Simulation summary

crystal & symmetry & functional & mean atomic volume [Å³ per atom] \\
\hline
ScRhO3 & Cmcm & DFT-r2SCAN & 10.1 \\
Ge2OSr2Y2 & I4/mmm & DFT-r2SCAN & 25.5 \\
Br5In2SnTl & Cmc2_1 & r²SCAN+rVV10 & 36.2 \\
Br8CsH2Os & P-1 & r²SCAN+rVV10 & 28.1 \\